1. BaBPO<sub>5</sub>(21-30) slab [P3<sub>2</sub>21, no. 154], O (out of BO<sub>2</sub>) termination above BaPO<sub>2</sub> (out of Ba<sub>2</sub>BP<sub>2</sub>O<sub>2</sub>), O, a half layer of O, BaP, BO (out of BO<sub>2</sub>), O, 2 O (out of 3 O), O, BO<sub>2</sub>, BaBPO<sub>2</sub> (out of Ba<sub>2</sub>BP<sub>2</sub>O<sub>2</sub>), O, a half layer of O and BaP, from the bulk band edges: r2SCAN conduction band minimum below the vacuum level 0.8 eV
2. Nb<sub>2</sub>Ru<sub>3</sub>Ge<sub>2</sub>(10-11) slab [R3m, no. 160], Nb termination above Ru, Ge, Ru, Nb and Ru, from the bulk band edges: HSE06 conduction band minimum below the vacuum level 2.9 eV
3. PbZrO3 [Amm2], (100) surface, ending in ZrO2 over PbO, from the bulk band edges: HSE06 conduction band minimum below the vacuum level 1.5 eV
4. Li2EuGeS4 [I-42m], (101) surface, ending in half a plane of Eu over S, from the bulk band edges: HSE06 conduction band minimum below the vacuum level 2.1 eV